Compound & Space group & Theory & Theoretical band gap [eV] \\
\hline
C$_7$H$_3$Br$_2$N & C2/m & HSE06 hybrid DFT & 4.13 \\
C$_8$H$_{10}$K$_2$O$_{10}$ & P2$_1$/c & HSE06 hybrid DFT & 6.27 \\